[a collision-limit estimate on ωB97M-V//PBE0-D3(BJ)] gas-phase reaction WCl5(NH3) → WCl5 + NH3 (remark: not checked against measurements; spin-orbit coupling is treated only roughly): log10 of an upper bound on the high-pressure rate constant in s⁻¹ at 200 °C = 4.3, log10 of an upper bound on the high-pressure rate constant in s⁻¹ at 300 °C = 6.4, log10 of an upper bound on the high-pressure rate constant in s⁻¹ at 400 °C = 7.9
[a collision-limit estimate on ωB97M(2)//PBE0-D3(BJ)] the gas-phase reaction [BH2F]2 → 2 BH2F (remark: not checked against measurements; at the collision or kT/h limit): log10 of an upper bound on the high-pressure rate constant in s⁻¹ at 400 °C = 13.1
[a collision-limit estimate on ωB97M-V//PBE0-D3(BJ)] gas-phase reaction BF(OH)2 → BF(OH) + OH (remark: not checked against measurements): log10 of an upper bound on the high-pressure rate constant in s⁻¹ at 200 °C = -50.2, log10 of an upper bound on the high-pressure rate constant in s⁻¹ at 300 °C = -38.2, log10 of an upper bound on the high-pressure rate constant in s⁻¹ at 400 °C = -29.8
[a collision-limit estimate on ωB97M(2)//PBE0-D3(BJ)] gas-phase reaction Ti(NMe2)3(acac) → Ti(NMe2)3 + acac, acac: acetylacetonato (remark: not checked against measurements): log10 of an upper bound on the high-pressure rate constant in s⁻¹ at 200 °C = -28.3, log10 of an upper bound on the high-pressure rate constant in s⁻¹ at 300 °C = -19.7, log10 of an upper bound on the high-pressure rate constant in s⁻¹ at 400 °C = -13.7
[a collision-limit estimate on CCSD(T)//PBE0-D3(BJ)] the gas-phase reaction InCl2(NEt2) → InCl2 + NEt2 (remark: not checked against measurements): log10 of an upper bound on the high-pressure rate constant in s⁻¹ at 200 °C = -7.2, log10 of an upper bound on the high-pressure rate constant in s⁻¹ at 300 °C = -2.6, log10 of an upper bound on the high-pressure rate constant in s⁻¹ at 400 °C = 0.7
[a collision-limit estimate on PBE0-D3(BJ)] gas-phase reaction GeCl3(NMe2) → GeCl2(NMe2) + Cl (remark: not checked against measurements): log10 of an upper bound on the high-pressure rate constant in s⁻¹ at 200 °C = -22.2, log10 of an upper bound on the high-pressure rate constant in s⁻¹ at 300 °C = -15.3, log10 of an upper bound on the high-pressure rate constant in s⁻¹ at 400 °C = -10.5
[a collision-limit estimate on r2SCAN-D4//PBE0-D3(BJ)] the gas-phase reaction SiF3(OtBu) → SiF2(OtBu) + F (remark: not checked against measurements): log10 of an upper bound on the high-pressure rate constant in s⁻¹ at 200 °C = -55.9, log10 of an upper bound on the high-pressure rate constant in s⁻¹ at 300 °C = -43.0, log10 of an upper bound on the high-pressure rate constant in s⁻¹ at 400 °C = -34.0
[a collision-limit estimate on PBE0-D3(BJ)] gas-phase reaction HfCl3(hmds) → HfCl3 + hmds, hmds: bis(trimethylsilyl)amido (remark: not checked against measurements): log10 of an upper bound on the high-pressure rate constant in s⁻¹ at 200 °C = -30.8, log10 of an upper bound on the high-pressure rate constant in s⁻¹ at 300 °C = -21.8, log10 of an upper bound on the high-pressure rate constant in s⁻¹ at 400 °C = -15.5
[a collision-limit estimate on r2SCAN-D4//PBE0-D3(BJ)] the gas-phase reaction ReCp(CO)2(PMe3) → ReCp(CO)2 + PMe3 (remark: not checked against measurements): log10 of an upper bound on the high-pressure rate constant in s⁻¹ at 200 °C = -13.5, log10 of an upper bound on the high-pressure rate constant in s⁻¹ at 300 °C = -7.7, log10 of an upper bound on the high-pressure rate constant in s⁻¹ at 400 °C = -3.7
[a collision-limit estimate on PBE0-D3(BJ)] gas-phase reaction GaH2(OH) → GaH(OH) + H (remark: not checked against measurements): log10 of an upper bound on the high-pressure rate constant in s⁻¹ at 200 °C = -18.3, log10 of an upper bound on the high-pressure rate constant in s⁻¹ at 300 °C = -12.2, log10 of an upper bound on the high-pressure rate constant in s⁻¹ at 400 °C = -7.9
[a collision-limit estimate on PBE0-D3(BJ)] the gas-phase reaction ReO3Br → ReO3 + Br (remark: not checked against measurements): log10 of an upper bound on the high-pressure rate constant in s⁻¹ at 200 °C = -21.3, log10 of an upper bound on the high-pressure rate constant in s⁻¹ at 300 °C = -14.7, log10 of an upper bound on the high-pressure rate constant in s⁻¹ at 400 °C = -10.0
[a collision-limit estimate on PBE0-D3(BJ)] gas-phase reaction [Ti(OiPr)4]2 → 2 Ti(OiPr)4 (remark: not checked against measurements; at the collision or kT/h limit): log10 of an upper bound on the high-pressure rate constant in s⁻¹ at 200 °C = 13.0